First-principles data

crystal	space group	system	theory	remark	result
Sc5In2Al	I4/mmm, no. 139	(100) facet, 8.9 Å film	HSE06 hybrid DFT	-	calculated E_g 0.00 eV
cubic perovskite SrTiO3	-	erbium replacing strontium (ErSr), 1 in 8	TM	-	calculated energy gap between occupied and unoccupied states 0.000 eV
Y2Rh3Au	R-3m, no. 166	cadmium replacing gold (CdAu), 1 in 4	DFT-LDA	doubtful: it includes the strain energy of another functional's geometry	energy of substitution 0.70 eV
Cu2Al	-	(001) film, about 11 Å thick, with Sn for the outermost Al	HSE06 hybrid DFT	-	calculated E_g 0.00 eV
CaV3O8	C2/m, no. 12	(110) facet, 9.3 Å film	r2SCAN meta-GGA	-	electron affinity (EA) 4.70 eV
La2Rh3Ge	R-3m, no. 166	neutral rhodium vacancy (VRh), 24-atom cell	DFT (PBEsol)	-	average DOS within approximately ±0.4 eV of the Fermi level 0.588 states/eV per atom
CdZn5SeTe5	Cm, no. 8	neutral cadmium-on-zinc antisite (CdZn) (site 3 of 5), 36-atom cell	DFT (PBEsol)	-	mean outward displacement of first-shell atoms from the defect site 0.138 Å; largest atomic shift in the host crystal 0.173 Å
BaIrPtGa2	P4/nmm, no. 129	-	PET-OMat-S (machine-learned potential)	-	heat of formation -0.64 eV/atom